| Formula | Space group | System | Method | Remark | Result |
|---|---|---|---|---|---|
| Y3Al5O12 garnet | - | selenium-for-oxygen substitution (Se(O)) | hybrid DFT (HSE06) | a further charge may be stable; the carriers may be the host's own; a charge may not be stable | highest stable charge 6 e |
| tetragonal ordered AlSb0.5As0.5 | P-4m2, #115 | ruthenium-for-aluminum substitution (Ru(Al)), an ordered alloy | hybrid DFT (HSE06) | - | highest stable charge 1 e; lowest stable charge -1 e |
| zinc-blende ZnS | F-43m, #216 | niobium-for-zinc substitution (Nb(Zn)) | r²SCAN with HSE06 band edges | a further charge may be stable | highest stable charge 3 e; lowest stable charge 0.00 e |
| cristobalite-like GeSe2 | I-42d, #122 | interstitial titanium atom (Ti(i)) | r²SCAN+rVV10 with HSE06 band edges | a lower state may be missing; a charge may not be stable; a further charge may be stable | highest stable charge 3 e; lowest stable charge -3 e |